compound	system	method	remark	result
substrate-free ZrO2 film with a thickness of 6 cation layers, cut parallel to the (001) plane of the polar Pca21 crystal	polar axis c, with 1 × (O²⁻ added on the positive face and O²⁻ taken off on the negative face) per 27 Å² cell, faces named by its polarization as cut	r2SCAN+rVV10	not checked against measurements; the film left that phase as it relaxed, and what it became depends on the search	slab energy in excess of the bulk crystal divided by the total area of both surfaces 1.722 J/m2; relative energy ΔE referenced to monoclinic P21/c bulk 512.9 meV per cation; vacuum level difference between the polar faces (positive minus negative) 0.00 eV
isolated slab with 6 metal-atom layers built from bulk Fm-3m HfO2 in the (100) orientation	25 Å² surface cell, 1 H2O added to each of the top and bottom faces	one-shot HSE06 on r2SCAN+rVV10 orbitals and geometries	not checked against measurements; the film left that phase as it relaxed, and what it became depends on the search	surface excess energy per unit area relative to the parent crystal and gaseous H2O at 0 K, averaged over both sides -0.158 J/m2; excess energy over the bulk monoclinic (P21/c) polymorph and free H2O molecules at 0 K 196.5 meV per cation